Relaxed structures from a DFT study of B on C's site at the C core of the Lomer edge dislocation in SiC (F-43m)

They can include metastable forms and reference structures, such as a clean host or a free molecule. Learned potentials proposed many of the starting structures, and made any amorphous part.

The defect in the dipole's cell (BC279Si280, charge +1), relaxed in r2SCAN:
560
Lattice="15.3561 -15.482 -1.5404 15.3562 15.482 1.5401 0 0 12.3218" pbc="T T T"
Si 15.322 -13.818 0.002
C 13.92 -12.65 0.001
C 16.972 -12.725 0.001
Si 15.752 -9.397 0
Si 18.832 -9.442 0
Si 12.741 -9.322 0
Si 9.73 -9.209 0
C 20.43 -8.358 0
C 14.277 -8.266 -0.001
C 17.314 -8.305 -0.001
C 8.189 -8.195 0
C 11.272 -8.209 0
Si 6.649 -5.161 0
Si 9.726 -5.162 0
Si 12.734 -5.074 -0.001
Si 15.727 -4.989 -0.001
Si 18.812 -4.946 -0.001
Si 21.951 -4.894 -0.001
Si 25.138 -4.894 0.001
C 8.188 -4.177 0
C 5.179 -4.058 0.001
C 11.198 -4.058 -0.001
C 14.16 -3.903 -0.001
C 17.202 -3.856 -0.001
C 20.305 -3.789 -0.001
C 26.785 -3.79 0.002
B 23.545 -3.691 0
Si 7.036 -1.041 0.001
Si 9.339 -1.041 0
Si 4.184 -0.674 0.001
Si 12.19 -0.673 -0.001
Si 1.134 -0.58 0.002
Si 15.24 -0.578 -0.001
Si 18.346 -0.514 -0.001
Si 28.742 -0.514 0.002
Si 21.539 -0.368 -0.001
Si 25.551 -0.368 0.002
C 15.074 -14.902 1.542
Si 14.08 -11.564 1.542
Si 17.129 -11.631 1.541
C 18.761 -10.563 1.541
C 15.667 -10.49 1.54
C 12.678 -10.376 1.54
Si 8.188 -7.183 1.54
Si 11.274 -7.188 1.54
Si 14.29 -7.198 1.54
Si 17.328 -7.193 1.54
Si 20.437 -7.21 1.545
Si 23.545 -7.206 1.542
C 6.641 -6.176 1.541
C 9.736 -6.176 1.54
C 12.779 -6.119 1.539
C 15.786 -6.082 1.539
C 18.864 -6.076 1.54
Si 8.188 -3.174 1.541
Si 5.251 -3.017 1.541
Si 11.124 -3.017 1.54
Si 14.036 -2.82 1.539
Si 17.091 -2.757 1.538
Si 20.253 -2.666 1.535
Si 26.837 -2.666 1.538
C 6.772 -2.048 1.541
C 9.605 -2.048 1.54
C 3.934 -1.755 1.542
C 12.442 -1.754 1.54
C 15.458 -1.664 1.539
C 18.549 -1.604 1.54
C 28.54 -1.605 1.543
Si 6.242 1.44 1.541
Si 10.132 1.441 1.54
Si 3.056 1.602 1.542
Si 13.319 1.602 1.54
Si 16.41 1.665 1.54
Si 19.431 1.758 1.54
Si 27.658 1.758 1.543
Si 22.256 2.077 1.54
Si 24.835 2.077 1.542
C 8.189 2.409 1.541
C 4.783 2.655 1.541
C 11.593 2.655 1.54
C 14.761 2.757 1.54
C 17.814 2.831 1.541
C 20.705 3.044 1.54
C 26.385 3.044 1.541
C 23.545 3.32 1.541
Si 6.624 5.948 1.54
Si 9.752 5.948 1.541
Si 12.901 6.04 1.541
Si 15.98 6.085 1.541
Si 18.992 6.16 1.54
Si 22.002 6.273 1.54
C 8.188 7.107 1.54
C 11.303 7.124 1.541
C 14.419 7.176 1.541
C 17.456 7.215 1.541
C 20.461 7.274 1.541
Si 18.998 10.409 1.541
Si 12.921 10.535 1.542
Si 16.005 10.493 1.542
C 14.531 11.625 1.542
C 17.573 11.578 1.542
C 21.972 -6.059 1.552
Si 23.547 -2.519 1.561
C 21.742 -1.452 1.554
C 25.347 -1.452 1.556
Si 15.321 -13.818 3.082
C 16.971 -12.725 3.081
C 13.92 -12.65 3.082
Si 15.752 -9.397 3.081
Si 18.83 -9.444 3.082
Si 12.741 -9.322 3.081
Si 9.73 -9.209 3.081
C 20.427 -8.362 3.084
C 14.278 -8.266 3.08
C 17.314 -8.305 3.08
C 8.189 -8.195 3.081
C 11.272 -8.208 3.08
Si 6.649 -5.161 3.081
Si 9.727 -5.162 3.081
Si 12.736 -5.073 3.08
Si 15.733 -4.989 3.079
Si 18.825 -4.948 3.077
Si 21.973 -4.881 3.075
Si 25.117 -4.881 3.076
C 8.188 -4.177 3.081
C 5.178 -4.058 3.081
C 11.199 -4.058 3.08
C 14.164 -3.903 3.079
C 17.213 -3.857 3.079
C 20.339 -3.788 3.078
C 26.75 -3.789 3.081
C 23.545 -3.689 3.111
Si 7.037 -1.041 3.081
Si 9.338 -1.04 3.081
Si 4.183 -0.674 3.082
Si 12.191 -0.673 3.08
Si 1.133 -0.58 3.082
Si 15.242 -0.579 3.08
Si 18.348 -0.513 3.079
Si 28.741 -0.514 3.082
Si 21.534 -0.36 3.081
Si 25.556 -0.361 3.085
C 5.903 0.379 3.081
C 10.472 0.38 3.08
C 2.804 0.518 3.082
C 13.571 0.519 3.08
C 16.659 0.581 3.08
C 19.751 0.683 3.085
C 27.338 0.683 3.087
C 22.729 1.069 3.082
C 24.362 1.069 3.084
Si 8.188 3.582 3.081
Si 4.912 3.763 3.081
Si 11.464 3.764 3.081
Si 14.603 3.852 3.081
Si 17.653 3.918 3.08
Si 20.609 4.095 3.08
Si 26.481 4.095 3.082
Si 23.545 4.283 3.081
C 6.598 4.781 3.081
C 9.779 4.781 3.081
C 12.972 4.919 3.082
C 16.066 4.992 3.081
C 19.056 5.105 3.081
C 22.014 5.268 3.08
C 25.076 5.268 3.081
Si 11.296 8.272 3.087
Si 14.405 8.289 3.082
Si 17.443 8.285 3.081
Si 20.458 8.295 3.081
C 9.761 9.422 3.093
C 12.869 9.405 3.082
C 15.946 9.399 3.082
C 18.954 9.363 3.082
Si 14.642 12.725 3.082
Si 17.695 12.662 3.082
C 16.274 13.817 3.082
C 15.071 -14.903 4.622
Si 14.08 -11.563 4.622
Si 17.128 -11.631 4.622
C 18.76 -10.564 4.622
C 15.667 -10.489 4.621
C 12.678 -10.376 4.621
Si 8.188 -7.183 4.621
Si 11.275 -7.188 4.621
Si 14.291 -7.197 4.62
Si 17.33 -7.192 4.62
Si 20.439 -7.205 4.62
Si 23.545 -7.208 4.62
C 6.641 -6.176 4.621
C 9.736 -6.176 4.621
C 12.78 -6.118 4.62
C 15.789 -6.081 4.62
C 18.868 -6.074 4.62
C 21.988 -6.037 4.621
Si 8.188 -3.174 4.621
Si 5.25 -3.017 4.622
Si 11.125 -3.017 4.62
Si 14.039 -2.82 4.62
Si 17.095 -2.758 4.619
Si 20.258 -2.668 4.618
Si 26.832 -2.668 4.62
Si 23.546 -2.546 4.626
C 6.771 -2.049 4.621
C 9.605 -2.049 4.62
C 3.932 -1.756 4.622
C 12.444 -1.755 4.62
C 15.462 -1.665 4.62
C 18.556 -1.607 4.619
C 28.532 -1.608 4.622
C 21.767 -1.474 4.622
C 25.323 -1.474 4.624
Si 6.241 1.439 4.622
Si 10.133 1.44 4.621
Si 3.055 1.601 4.622
Si 13.32 1.602 4.62
Si 16.411 1.665 4.62
Si 19.432 1.76 4.621
Si 27.658 1.76 4.624
Si 22.256 2.08 4.62
Si 24.835 2.081 4.623
C 8.189 2.408 4.621
C 4.783 2.655 4.621
C 11.593 2.654 4.621
C 14.761 2.757 4.621
C 17.813 2.832 4.622
C 20.704 3.046 4.621
C 26.386 3.046 4.622
C 23.545 3.322 4.622
Si 6.624 5.946 4.622
Si 9.753 5.946 4.623
Si 12.902 6.038 4.623
Si 15.98 6.086 4.621
Si 18.992 6.161 4.62
Si 22.002 6.274 4.62
C 8.188 7.105 4.623
C 11.305 7.12 4.626
C 14.418 7.176 4.622
C 17.455 7.216 4.622
C 20.461 7.274 4.621
Si 18.996 10.41 4.622
Si 12.908 10.533 4.62
Si 15.999 10.493 4.622
C 14.519 11.624 4.622
C 17.568 11.578 4.622
Si 15.32 -13.819 6.162
C 16.97 -12.726 6.161
C 13.92 -12.65 6.16
Si 15.753 -9.396 6.161
Si 18.832 -9.442 6.161
Si 12.741 -9.321 6.162
Si 9.73 -9.208 6.162
C 20.432 -8.355 6.161
C 14.278 -8.266 6.16
C 17.316 -8.304 6.16
C 8.188 -8.195 6.161
C 11.272 -8.208 6.161
Si 6.648 -5.161 6.161
Si 9.727 -5.162 6.161
Si 12.737 -5.073 6.16
Si 15.734 -4.989 6.16
Si 18.825 -4.948 6.16
Si 21.971 -4.882 6.16
Si 25.119 -4.882 6.162
C 8.188 -4.177 6.161
C 5.177 -4.059 6.162
C 11.199 -4.058 6.16
C 14.165 -3.903 6.16
C 17.215 -3.857 6.16
C 20.34 -3.788 6.16
C 26.749 -3.789 6.162
C 23.545 -3.691 6.161
Si 7.037 -1.04 6.161
Si 9.338 -1.04 6.161
Si 4.182 -0.674 6.162
Si 12.192 -0.674 6.16
Si 1.131 -0.58 6.163
Si 15.244 -0.58 6.16
Si 18.352 -0.515 6.159
Si 28.737 -0.516 6.163
Si 21.546 -0.368 6.16
Si 25.544 -0.368 6.163
C 5.902 0.379 6.162
C 10.473 0.379 6.161
C 2.803 0.517 6.162
C 13.573 0.518 6.16
C 16.661 0.58 6.16
C 19.757 0.678 6.16
C 27.332 0.677 6.162
C 22.729 1.069 6.16
C 24.361 1.068 6.162
Si 8.188 3.58 6.162
Si 4.911 3.762 6.162
Si 11.465 3.762 6.162
Si 14.604 3.851 6.161
Si 17.652 3.919 6.16
Si 20.609 4.097 6.16
Si 26.481 4.097 6.162
Si 23.545 4.286 6.161
C 6.598 4.78 6.162
C 9.779 4.78 6.162
C 12.972 4.918 6.163
C 16.066 4.992 6.162
C 19.055 5.106 6.162
C 22.014 5.27 6.161
C 25.076 5.269 6.161
Si 11.294 8.277 6.162
Si 14.403 8.29 6.162
Si 17.442 8.285 6.162
Si 20.457 8.295 6.161
C 9.745 9.444 6.163
C 12.865 9.407 6.162
C 15.944 9.4 6.162
C 18.953 9.363 6.162
Si 14.637 12.724 6.162
Si 17.692 12.662 6.162
C 16.27 13.816 6.162
C 15.073 -14.902 7.702
Si 14.08 -11.564 7.702
Si 17.128 -11.632 7.701
C 18.76 -10.564 7.7
C 15.667 -10.49 7.701
C 12.678 -10.376 7.701
Si 8.188 -7.183 7.701
Si 11.275 -7.188 7.701
Si 14.291 -7.197 7.701
Si 17.33 -7.192 7.701
Si 20.439 -7.205 7.701
Si 23.545 -7.208 7.702
C 6.641 -6.176 7.702
C 9.736 -6.176 7.701
C 12.78 -6.118 7.7
C 15.789 -6.081 7.7
C 18.868 -6.074 7.7
C 21.988 -6.037 7.7
Si 8.188 -3.174 7.701
Si 5.25 -3.017 7.702
Si 11.125 -3.017 7.7
Si 14.039 -2.82 7.7
Si 17.095 -2.758 7.7
Si 20.258 -2.668 7.702
Si 26.832 -2.668 7.705
Si 23.545 -2.546 7.697
C 6.771 -2.049 7.702
C 9.605 -2.049 7.701
C 3.932 -1.756 7.702
C 12.444 -1.755 7.7
C 15.462 -1.665 7.7
C 18.556 -1.607 7.7
C 28.532 -1.608 7.703
C 21.767 -1.474 7.699
C 25.323 -1.474 7.7
Si 6.241 1.438 7.701
Si 10.133 1.439 7.701
Si 3.055 1.601 7.702
Si 13.32 1.601 7.7
Si 16.411 1.664 7.699
Si 19.432 1.76 7.698
Si 27.658 1.76 7.701
Si 22.256 2.08 7.699
Si 24.835 2.08 7.702
C 8.189 2.407 7.701
C 4.782 2.654 7.702
C 11.593 2.653 7.701
C 14.762 2.756 7.701
C 17.814 2.832 7.7
C 20.704 3.046 7.7
C 26.386 3.046 7.701
C 23.545 3.322 7.7
Si 6.625 5.946 7.701
Si 9.752 5.946 7.702
Si 12.901 6.04 7.702
Si 15.98 6.086 7.702
Si 18.992 6.161 7.701
Si 22.002 6.274 7.701
C 8.188 7.108 7.701
C 11.3 7.126 7.702
C 14.417 7.177 7.702
C 17.455 7.216 7.702
C 20.461 7.274 7.702
Si 18.995 10.41 7.702
Si 12.908 10.533 7.703
Si 15.998 10.493 7.702
C 14.518 11.624 7.703
C 17.568 11.578 7.702
Si 15.322 -13.818 9.242
C 13.92 -12.65 9.241
C 16.972 -12.725 9.241
Si 15.752 -9.397 9.241
Si 18.831 -9.444 9.239
Si 12.741 -9.322 9.242
Si 9.73 -9.209 9.242
C 20.427 -8.362 9.237
C 14.277 -8.266 9.24
C 17.314 -8.305 9.24
C 8.189 -8.195 9.242
C 11.272 -8.209 9.241
Si 6.648 -5.161 9.242
Si 9.727 -5.162 9.241
Si 12.736 -5.073 9.241
Si 15.733 -4.989 9.241
Si 18.825 -4.948 9.242
Si 21.973 -4.881 9.246
Si 25.116 -4.881 9.247
C 8.188 -4.177 9.242
C 5.178 -4.058 9.243
C 11.199 -4.058 9.241
C 14.164 -3.903 9.24
C 17.213 -3.857 9.24
C 20.339 -3.788 9.241
C 26.75 -3.789 9.244
C 23.544 -3.689 9.211
Si 7.037 -1.041 9.241
Si 9.338 -1.041 9.241
Si 4.183 -0.674 9.242
Si 12.191 -0.673 9.24
Si 1.133 -0.58 9.243
Si 15.242 -0.579 9.24
Si 18.348 -0.513 9.24
Si 28.74 -0.514 9.243
Si 21.534 -0.36 9.238
Si 25.556 -0.361 9.241
C 5.903 0.379 9.242
C 10.472 0.379 9.241
C 2.804 0.518 9.242
C 13.572 0.519 9.241
C 16.659 0.581 9.24
C 19.751 0.683 9.235
C 27.338 0.683 9.238
C 22.729 1.07 9.238
C 24.361 1.069 9.239
Si 8.188 3.58 9.241
Si 4.911 3.762 9.241
Si 11.465 3.762 9.241
Si 14.604 3.851 9.24
Si 17.653 3.918 9.24
Si 20.609 4.095 9.24
Si 26.481 4.095 9.242
Si 23.545 4.283 9.241
C 6.598 4.78 9.241
C 9.779 4.78 9.241
C 12.973 4.917 9.24
C 16.066 4.992 9.242
C 19.056 5.105 9.242
C 22.014 5.268 9.241
C 25.076 5.268 9.242
Si 11.294 8.277 9.243
Si 14.403 8.29 9.243
Si 17.442 8.285 9.242
Si 20.457 8.295 9.242
C 9.744 9.444 9.241
C 12.865 9.407 9.243
C 15.944 9.4 9.243
C 18.953 9.363 9.243
Si 14.637 12.724 9.244
Si 17.692 12.662 9.243
C 16.27 13.815 9.243
C 15.075 -14.901 10.783
Si 14.08 -11.565 10.782
Si 17.129 -11.631 10.782
C 18.761 -10.563 10.781
C 15.667 -10.49 10.781
C 12.678 -10.377 10.781
Si 8.188 -7.183 10.782
Si 11.274 -7.188 10.782
Si 14.29 -7.198 10.781
Si 17.328 -7.193 10.781
Si 20.437 -7.21 10.775
Si 23.545 -7.206 10.78
C 6.641 -6.176 10.782
C 9.736 -6.176 10.781
C 12.779 -6.119 10.781
C 15.786 -6.082 10.78
C 18.864 -6.076 10.78
C 21.972 -6.06 10.769
Si 8.188 -3.174 10.782
Si 5.251 -3.017 10.782
Si 11.124 -3.017 10.781
Si 14.036 -2.82 10.78
Si 17.091 -2.757 10.781
Si 20.252 -2.666 10.784
Si 26.837 -2.666 10.787
Si 23.544 -2.519 10.761
C 6.772 -2.048 10.782
C 9.605 -2.048 10.781
C 3.934 -1.755 10.783
C 12.442 -1.754 10.781
C 15.458 -1.664 10.78
C 18.548 -1.604 10.779
C 28.54 -1.605 10.783
C 21.742 -1.452 10.766
C 25.347 -1.452 10.768
Si 6.242 1.439 10.782
Si 10.132 1.44 10.781
Si 3.056 1.601 10.782
Si 13.319 1.602 10.781
Si 16.41 1.665 10.78
Si 19.432 1.758 10.779
Si 27.658 1.758 10.782
Si 22.256 2.077 10.78
Si 24.834 2.077 10.782
C 8.189 2.409 10.782
C 4.783 2.655 10.782
C 11.593 2.654 10.781
C 14.761 2.757 10.781
C 17.814 2.831 10.781
C 20.705 3.044 10.781
C 26.385 3.044 10.781
C 23.545 3.32 10.781
Si 6.624 5.946 10.78
Si 9.753 5.946 10.781
Si 12.902 6.038 10.78
Si 15.981 6.085 10.782
Si 18.992 6.16 10.781
Si 22.002 6.273 10.781
C 8.188 7.105 10.78
C 11.305 7.12 10.778
C 14.419 7.176 10.782
C 17.456 7.215 10.783
C 20.461 7.274 10.782
Si 18.996 10.41 10.783
Si 12.908 10.534 10.785
Si 15.999 10.493 10.783
C 14.519 11.624 10.784
C 17.569 11.578 10.783
C 5.904 0.38 12.323
C 10.472 0.38 12.322
C 2.805 0.519 12.323
C 13.57 0.52 12.321
C 16.657 0.582 12.321
C 19.751 0.681 12.321
C 27.338 0.681 12.323
C 22.73 1.067 12.321
C 24.361 1.067 12.323
Si 8.188 3.582 12.322
Si 4.912 3.763 12.322
Si 11.464 3.764 12.322
Si 14.603 3.852 12.322
Si 17.653 3.918 12.321
Si 20.609 4.094 12.321
Si 26.481 4.094 12.323
Si 23.545 4.282 12.322
C 6.598 4.781 12.322
C 9.779 4.781 12.322
C 12.972 4.919 12.322
C 16.066 4.992 12.322
C 19.056 5.105 12.322
C 22.014 5.268 12.322
C 25.076 5.268 12.322
Si 11.297 8.272 12.317
Si 14.405 8.289 12.323
Si 17.443 8.284 12.322
Si 20.458 8.295 12.322
C 9.761 9.422 12.311
C 12.869 9.405 12.323
C 15.946 9.399 12.323
C 18.954 9.363 12.323
Si 14.641 12.725 12.324
Si 17.695 12.662 12.323
C 16.274 13.817 12.323
